formula	space group	system	expt.	theory	remark	specific surface energy [J m-2]
LuY	R-3m	(10-10) surface, 4.0 Å film	-	PBEsol	-	1.3
Nb(110) surface	-	7.0 Å film	Nb (Im-3m): mean surface energy = 2.21 J/m² (at melting point, in vacuum, zero creep)	PBE	-	2.1
chalcopyrite GaAgSe2(110) surface	-	8.6 Å film	-	PET-MAD-S 1.6 (machine-learned potential)	-	0.4
rhombohedral CrTiC2(11-20) surface	R-3m, no. 166	5.9 Å film	-	PET-OMat-S (machine-learned potential)	-	2.5
Bi2O2Te	I4/mmm	(100) surface, 7.9 Å film	-	PBE	doubtful: it includes the strain energy of another functional's geometry	0.6
cubic NiSi2(110) surface	Fm-3m, no. 225	15.2 Å film	-	revPBE	doubtful: it includes the strain energy of another functional's geometry	1.0
tetragonal PbNa6O5(100) surface	I4mm, no. 107	11.7 Å film	-	PBE	-	0.8
cubic PbFeRu2(110) surface	Fm-3m, no. 225	4.4 Å film	-	PBEsol	-	1.4
cubic SnLa3(111) surface	Pm-3m, no. 221	8.7 Å film	-	PET-OMat-S (machine-learned potential)	-	0.7
orthorhombic CuCoGeSi(010) surface	Pmn21, no. 31	5.6 Å film	-	LDA	doubtful: it includes the strain energy of another functional's geometry	1.9
orthorhombic Ni5Pt(110) surface	Pmmm, no. 47	8.4 Å film	-	PET-OMat-S (machine-learned potential)	-	1.8
rhombohedral SiTiN2(11-20) surface	R-3m, no. 166	8.3 Å film	-	LDA	doubtful: it includes the strain energy of another functional's geometry	2.8
L12 Pd3Au(111) surface	-	4.5 Å film	-	PET-OMat-S (machine-learned potential)	-	1.2
tetragonal NbTaTiC3(110) surface	I4mm, no. 107	6.7 Å film	-	PBE	-	1.5
fcc Co(110) surface	-	6.2 Å film	Co (Fm-3m): mean surface energy = 2.282 J/m² (high temperature, near melting point)	PET-OMat-S (machine-learned potential)	-	2.5
tetragonal NiFeMn(110) surface	I4mm, no. 107	6.9 Å film	-	r2SCAN+rVV10	not the ground state; doubtful: it includes the strain energy of another functional's geometry	2.3
Ti2CSn MAX phase(11-20) surface	P63/mmc, no. 194	7.9 Å film	-	CHGNet 0.3.0 (machine-learned potential)	-	1.4
monoclinic TiCr2S4(001) surface	C2/m, no. 12	10.6 Å film	-	PBEsol	-	0.4
C54 TiSi2(100) surface	Fddd, no. 70	3.6 Å film	-	PBE	doubtful: it includes the strain energy of another functional's geometry	1.9
orthorhombic TiZrSi4(110) surface	F222, no. 22	6.4 Å film	-	PBE	-	2.0
monoclinic VTiGe2Si2(100) surface	C2, no. 5	4.2 Å film	-	PBEsol	-	1.6
tetragonal Hf3Ge2(100) surface	P4/mbm, no. 127	10.7 Å film	-	LDA	doubtful: it includes the strain energy of another functional's geometry	2.5
ZnTi4As4Se	I4/mmm	(001) surface, 10.1 Å film	-	rev-vdW-DF2	doubtful: it includes the strain energy of another functional's geometry	0.6
alpha-Ti(0001) surface	-	9.3 Å film	Ti (P63/mmc): mean surface energy = 1.7 J/m²	PW91	doubtful: it includes the strain energy of another functional's geometry	1.9